DFT results

According to r2SCAN+rVV10, an unsupported 3-cation-layer (111) slab cleaved from ferroelectric o-HfO₂ (Pca21) (polar axis c, with 4 × (O replaced by 2 F) on each face per 45 Å² cell) (remark: not checked against measurements; it may have no barrier to the lower form; only metastable) has a (d_1,2 − d_bulk)/d_bulk for cation planes numbered from the +P face of 8.3 % and a (d_2,3 − d_bulk)/d_bulk for cation planes numbered from the +P face of 5.1 %. According to r2SCAN+rVV10, an unsupported 8-cation-layer (101) slab cleaved from ferroelectric o-ZrO₂ (Pca21) (polar axis c, 1×2 cell, with 1 × (O²⁻ added on the positive face and O²⁻ taken off on the negative face) per 74 Å² cell) (remark: not checked against measurements) has a (d_1,2 − d_bulk)/d_bulk for cation planes numbered from the +P face of -11.8 %, a (d_2,3 − d_bulk)/d_bulk for cation planes numbered from the +P face of 5.0 %, a (d_3,4 − d_bulk)/d_bulk for cation planes numbered from the +P face of -4.0 %, a (d_4,5 − d_bulk)/d_bulk for cation planes numbered from the +P face of 0.0 % and a (d_5,6 − d_bulk)/d_bulk for cation planes numbered from the +P face of -0.1 %. According to r2SCAN+rVV10, a (110) slab in vacuum with 4 cation layers cleaved from bulk α-PbO₂-type SnO₂ (space group Pbcn) (indexed on a 4.7 × 5.7 × 5.2 Å cell, with 2 HF taken up on each face per 39 Å² cell) (remark: not checked against measurements) has an interlayer relaxation between cation layers 1 and 2 relative to the bulk (numbered from the surface, averaged over both faces) of -0.1 % and an interlayer relaxation between cation layers 2 and 3 relative to the bulk (numbered from the surface, averaged over both faces) of -0.1 %.